Simulation summary

With transition-state theory on rev-vdW-DF2//r2SCAN+rVV10 (no better than guessing on published processes), we obtain for the initial uptake of dicarbonyl(cyclopentadienyl)(ethyl)ruthenium after the inhibitor (dimethylamino)trimethylsilane (100 Pa; a layer with a one-molecule gap in each cell wherever it stays, which leaves SiOCH with none) on bare Cu(111) versus methylated amorphous SiO2 (a model of SiOCH), with 2.8 Si-CH3 and 1.4 OH per nm² (precursor partial pressure 10 Pa) (remark: this method missed its lab check on sticking probabilities; first steps on ideal surfaces, not a film's selectivity; one patch of a glass that a learned potential made; the limits are for a further step that takes 1 s or no time; the slab may have a lower form; this approach missed its lab check on selectivity; uptake on Cu(111) may be too low) a lower limit of log10 of the uptake-rate ratio Cu(111)/SiOCH at 150 °C of 3.9, a lower limit of log10 of the uptake-rate ratio Cu(111)/SiOCH at 250 °C of 2.3, a lower limit of log10 of the uptake-rate ratio Cu(111)/SiOCH at 350 °C of 0.9, an orders of magnitude by which uptake on Cu(111) is faster than on SiOCH at 150 °C, upper limit of 10.3, an orders of magnitude by which uptake on Cu(111) is faster than on SiOCH at 250 °C, upper limit of 7.4 and an orders of magnitude by which uptake on Cu(111) is faster than on SiOCH at 350 °C, upper limit of 5.8.